Computed values

Task: estimate the DFT (r2SCAN) result for the Hf-Mo-Fe compound HfMoFe (space group Imma, no. 74).
Answer: density of states at the Fermi level with spin-orbit coupling 0.69 per eV per atom

Q: What does DFT (r2SCAN) give for the Ti-Co-Sn compound TiCo6Sn6 (space group P6/mmm, no. 191)?
A: The density of states at the Fermi level with spin-orbit coupling is 0.40 per eV per atom.

Task: estimate the DFT (r2SCAN) result for cobalt hafnium sulfide (CoHf4S8) (space group C2/m, no. 12).
Answer: density of states at the Fermi level with spin-orbit coupling 0.30 per eV per atom and cohesive energy with SOC 5.63 eV/atom

Task: estimate the DFT (r2SCAN) result for the Y-Pt compound YPt5 (space group Cmmm, no. 65).
Answer: density of states at the Fermi level with spin-orbit coupling 0.94 per eV per atom and cohesive energy with SOC 5.61 eV/atom

Q: What does DFT (r2SCAN) give for the Sc-Au-In compound ScAuIn2 (space group I4/mmm, no. 139)?
A: The density of states at the Fermi level with spin-orbit coupling is 0.33 per eV per atom.

Q: What does DFT (r2SCAN) give for calcium hafnium niobium nitride (Ca4HfNb3N8) (space group R-3m, no. 166)?
A: The density of states at the Fermi level with spin-orbit coupling is 0.30 per eV per atom and the cohesive energy with SOC is 5.96 eV/atom.

Task: estimate the DFT (r2SCAN) result for Pd5Pt2 (space group C2/m).
Answer: density of states at the Fermi level with spin-orbit coupling 1.63 per eV per atom

Q: What does DFT (r2SCAN) give for hafnium palladium antimonide (HfPd6Sb) (space group P4/mmm, no. 123)?
A: The density of states at the Fermi level with spin-orbit coupling is 0.47 per eV per atom.

Task: estimate the DFT (r2SCAN) result for the Sr-Mg-Pd-Sn compound SrMgPdSn2 (space group P4/nmm, no. 129).
Answer: density of states at the Fermi level with spin-orbit coupling 0.40 per eV per atom

Q: What does DFT (r2SCAN) give for the Gd-Th-Pd compound GdThPd2 (space group Amm2, no. 38)?
A: The density of states at the Fermi level with spin-orbit coupling is 0.70 per eV per atom.

Task: estimate the DFT (r2SCAN) result for the Pt-Sn-Bi compound Pt6SnBi (space group P4/mmm, no. 123).
Answer: density of states at the Fermi level with spin-orbit coupling 0.55 per eV per atom

Q: What does DFT (r2SCAN) give for tantalum manganese iron boride (Ta2MnFe5B2) (space group P4/mbm, no. 127)?
A: The density of states at the Fermi level with spin-orbit coupling is 0.61 per eV per atom and the cohesive energy with SOC is 5.58 eV/atom.

Task: estimate the DFT (r2SCAN) result for the Pd-Pt-Zn compound Pd15PtZn4 (space group P4/mmm, no. 123).
Answer: density of states at the Fermi level with spin-orbit coupling 1.17 per eV per atom

Q: What does DFT (r2SCAN) give for the La-Rh-Ga-Sn compound La2Rh4GaSn3 (space group P-4m2, no. 115)?
A: The density of states at the Fermi level with spin-orbit coupling is 0.67 per eV per atom.

Q: What does r²SCAN+rVV10 give for Ba4PI2Br (space group P2/m)?
A: The density of states at the Fermi level with spin-orbit coupling is 0.42 per eV per atom.

Q: What does DFT (r2SCAN) give for the Pd-Au-Bi compound Pd12AuBi3 (space group P4/mmm, no. 123)?
A: The density of states at the Fermi level with spin-orbit coupling is 0.30 per eV per atom.

Q: What does DFT (r2SCAN) give for Sr2IrZn3Sn4 (space group P-4m2)?
A: The density of states at the Fermi level with spin-orbit coupling is 0.45 per eV per atom.

Task: estimate the DFT (r2SCAN) result for the Hf-Ti-Mn-Rh compound HfTiMnRh (space group F-43m, no. 216).
Answer: density of states at the Fermi level with spin-orbit coupling 0.22 per eV per atom and cohesive energy with SOC 5.27 eV/atom

Q: What does r²SCAN+rVV10 give for calcium tin arsenide (Ca2Sn2As3) (space group C2/m, no. 12)?
A: The density of states at the Fermi level with spin-orbit coupling is 0.20 per eV per atom.

Q: What does DFT (r2SCAN) give for the Mg-Cu-Au compound Mg5CuAu4 (space group P4/mmm, no. 123)?
A: The density of states at the Fermi level with spin-orbit coupling is 0.28 per eV per atom.

Q: What does DFT (r2SCAN) give for B2 TiOs?
A: The density of states at the Fermi level with spin-orbit coupling is 0.16 per eV per atom and the cohesive energy with SOC is 7.02 eV/atom.

Q: What does r²SCAN+rVV10 give for rhodium platinum antimonide (RhPtSb6) (space group C2/m, no. 12)?
A: The density of states at the Fermi level with spin-orbit coupling is 0.53 per eV per atom.

Q: What does DFT (r2SCAN) give for the Sc-Au compound ScAu5 (space group P-62m, no. 189)?
A: The density of states at the Fermi level with spin-orbit coupling is 0.46 per eV per atom.

Q: What does DFT (r2SCAN) give for hafnium zirconium oxide (HfZrO) (space group P2_1/c, no. 14)?
A: The density of states at the Fermi level with spin-orbit coupling is 0.30 per eV per atom and the cohesive energy with SOC is 6.74 eV/atom.

Q: What does DFT (r2SCAN) give for BaTaS3 (space group Pnma)?
A: The density of states at the Fermi level with spin-orbit coupling is 0.31 per eV per atom.

Q: What does DFT (r2SCAN) give for the Pd-Ag-Au compound Pd14AgAu (space group Amm2, no. 38)?
A: The density of states at the Fermi level with spin-orbit coupling is 1.22 per eV per atom.

Q: What does DFT (r2SCAN) give for the Hf-Nb-Rh compound Hf2NbRh (space group P4/mmm, no. 123)?
A: The density of states at the Fermi level with spin-orbit coupling is 1.03 per eV per atom and the cohesive energy with SOC is 6.32 eV/atom.

Task: estimate the DFT (r2SCAN) result for the Pd-Cu-Au compound PdCu4Au (space group P2_1/m, no. 11).
Answer: density of states at the Fermi level with spin-orbit coupling 0.27 per eV per atom

Q: What does DFT (r2SCAN) give for Au2GaAl3 (space group P-4m2)?
A: The density of states at the Fermi level with spin-orbit coupling is 0.27 per eV per atom.

Q: What does r²SCAN+rVV10 give for Cs3IBr (space group P21/m)?
A: The density of states at the Fermi level with spin-orbit coupling is 0.21 per eV per atom.

Task: estimate the DFT (r2SCAN) result for AgSnIrS3 (space group Cmcm).
Answer: density of states at the Fermi level with spin-orbit coupling 0.07 per eV per atom

Q: What does r²SCAN+rVV10 give for sodium telluride (NaTe6) (space group C2/c, no. 15)?
A: The density of states at the Fermi level with spin-orbit coupling is 0.14 per eV per atom.